## Ti₂BeGe₃Te in P4/nmm
r2SCAN meta-GGA results
mass per unit volume: 6.16 g/cm3
signed distance to the hull of all other phases (positive above): 68 meV atom⁻¹
cohesion energy: 4.31 eV atom⁻¹
electronic DOS g(E_F): 0.25 per eV per atom

## Na₂CaAl₂SiO₄(PO₄)₂ in Ibca
r2SCAN meta-GGA results
mass per unit volume: 3.51 g/cm3
signed distance to the hull of all other phases (positive above): 40 meV atom⁻¹
cohesion energy: 5.72 eV atom⁻¹

## Cu₃MoAsSe₃ in R3m
r2SCAN meta-GGA results
mass per unit volume: 5.70 g/cm3
signed distance to the hull of all other phases (positive above): 10 meV atom⁻¹
cohesion energy: 3.80 eV atom⁻¹

## TaNbC₂ in P4/nmm
r2SCAN meta-GGA results
mass per unit volume: 11.06 g/cm3
signed distance to the hull of all other phases (positive above): 19 meV atom⁻¹
cohesion energy: 8.07 eV atom⁻¹
electronic DOS g(E_F): 0.33 per eV per atom

## ThGe2 in Cmcm
r2SCAN meta-GGA results
mass per unit volume: 8.85 g/cm3
signed distance to the hull of all other phases (positive above): 23 meV atom⁻¹
cohesion energy: 5.22 eV atom⁻¹
electronic DOS g(E_F): 0.33 per eV per atom
observed: density 8.64 g/cm³ (ZrSi2 type, pycnometry)

## manganese gallium nitride in Pm3̄m
r2SCAN meta-GGA results
mass per unit volume: 6.52 g/cm3
signed distance to the hull of all other phases (positive above): -13 meV atom⁻¹
cohesion energy: 3.87 eV atom⁻¹
electronic DOS g(E_F): 0.53 per eV per atom

## WCoB₃ in Cmcm
r2SCAN meta-GGA results
mass per unit volume: 10.98 g/cm3
signed distance to the hull of all other phases (positive above): 132 meV atom⁻¹
cohesion energy: 6.46 eV atom⁻¹
electronic DOS g(E_F): 0.30 per eV per atom

## NaLu₂CuSe₄ in P2/m
r2SCAN+rVV10 results
mass per unit volume: 6.79 g/cm3
signed distance to the hull of all other phases (positive above): 5 meV atom⁻¹
cohesion energy: 4.79 eV atom⁻¹

## Ni₄₅Ag₁₄Ge₁₆ in P3̄
r2SCAN meta-GGA results
mass per unit volume: 9.53 g/cm3
signed distance to the hull of all other phases (positive above): 41 meV atom⁻¹
cohesion energy: 4.31 eV atom⁻¹
electronic DOS g(E_F): 0.49 per eV per atom

## MgZnSiO4 in Imma
r2SCAN meta-GGA results
mass per unit volume: 4.42 g/cm3
signed distance to the hull of all other phases (positive above): 53 meV atom⁻¹
cohesion energy: 5.36 eV atom⁻¹

## MnCo₆Al₅ in P3̄m1
r2SCAN meta-GGA results
mass per unit volume: 6.60 g/cm3
cohesion energy: 4.60 eV atom⁻¹
electronic DOS g(E_F): 0.425 per eV per atom

## Sc₆Rh₈Pb₃ in P3m1
r2SCAN meta-GGA results
mass per unit volume: 9.47 g/cm3
signed distance to the hull of all other phases (positive above): -4 meV atom⁻¹
cohesion energy: 5.31 eV atom⁻¹
electronic DOS g(E_F): 0.21 per eV per atom

## Pr2Ti3O9 in P-3c1
r2SCAN meta-GGA results
mass per unit volume: 5.48 g/cm3
signed distance to the hull of all other phases (positive above): 45 meV atom⁻¹

## Ni₆Ru₂Al₇Si₂ in P3̄m1
r2SCAN meta-GGA results
mass per unit volume: 6.25 g/cm3
signed distance to the hull of all other phases (positive above): 91 meV atom⁻¹
cohesion energy: 5.00 eV atom⁻¹
electronic DOS g(E_F): 0.54 per eV per atom

## AgRu(SO₄)₂ in C2/m
r2SCAN meta-GGA results
mass per unit volume: 4.37 g/cm3
signed distance to the hull of all other phases (positive above): -9 meV atom⁻¹
cohesion energy: 4.31 eV atom⁻¹

## Ta₅Hg in C2/m
r2SCAN meta-GGA results
mass per unit volume: 16.49 g/cm3
signed distance to the hull of all other phases (positive above): 75 meV atom⁻¹
cohesion energy: 6.64 eV atom⁻¹
electronic DOS g(E_F): 1.04 per eV per atom